Calculations on CdPtF6 (R-3) with DFT (r2SCAN) yield a magnetic moment of 0.0 Bohr magnetons per atom. Calculations on Au2TiAl (Fm-3m) with r2SCAN+rVV10 yield a magnetic moment of 0.0 Bohr magnetons per atom. With DFT (r2SCAN), we obtain for Na3AsSe3 (P213) a magnetic moment of 0.0 Bohr magnetons per atom. With DFT (r2SCAN), we obtain for BaIr2O6 (R3) a magnetic moment of 0.0 Bohr magnetons per atom. Calculations on Sc3GeN2 (P63/mmc) with hybrid DFT (HSE06) yield a magnetic moment of 0.0 Bohr magnetons per atom. Calculations on SrPd3O6 (Cmmm) with DFT (r2SCAN) yield a magnetic moment of 0.0 Bohr magnetons per atom. Calculations on Bi3SbTe6 (P21/m) with hybrid DFT (HSE06) yield a magnetic moment of 0.0 Bohr magnetons per atom. With r2SCAN+rVV10, we obtain for SrCoSi (P4/nmm) a magnetic moment of 0.0 Bohr magnetons per atom. Calculations on Sr2CuGeSi2 (Fmmm) with DFT (r2SCAN) yield a magnetic moment of 0.0 Bohr magnetons per atom. With hybrid DFT (HSE06), we obtain for CaAl2P2 (R-3m) a magnetic moment of 0.0 Bohr magnetons per atom. With hybrid DFT (HSE06), we obtain for CsLiCdTe2 (I-4m2) a magnetic moment of 0.0 Bohr magnetons per atom. With DFT (r2SCAN), we obtain for Y5Pd2Te2 (Cmcm) (remark: the magnetic order is undecided) a magnetic moment of 0.1 Bohr magnetons per atom.